Calculated properties

We ran optB86b-vdW on Ge2SiAs3 (No. 12) and found that its barrier to sliding is 3.58 meV/Å² and its barrier to sliding, at the harder gap if there are two is 3.58 meV/Å².
When EuOBr (P4/nmm) is calculated with r²SCAN+rVV10, the barrier to sliding is 9.01 meV/Å² and the barrier to sliding, at the harder gap if there are two is 9.01 meV/Å².
We ran r²SCAN+rVV10 on Sr2Bi2Se5 (No. 164) and found that its barrier to sliding is 2.85 meV/Å².
When In3Se4 (No. 166) is calculated with optB86b-vdW, the barrier to sliding is 2.69 meV/Å² and the barrier to sliding, at the harder gap if there are two is 2.69 meV/Å².
We ran r²SCAN+rVV10 on indium(III) telluride (No. 164) and found that its barrier to sliding is 4.59 meV/Å².
When vanadium(III) oxybromide (No. 59) is calculated with r²SCAN+rVV10, the barrier to sliding is 4.24 meV/Å² and the barrier to sliding, at the harder gap if there are two is 4.24 meV/Å².
When NbPtTe5 (No. 63) is calculated with r²SCAN+rVV10, the barrier to sliding is 3.05 meV/Å² and the barrier to sliding, at the harder gap if there are two is 3.05 meV/Å².
When Ba4Cu (Cmce) is calculated with vdW-DF3-opt2, the barrier to sliding is 5.43 meV/Å² and the barrier to sliding, at the harder gap if there are two is 5.43 meV/Å².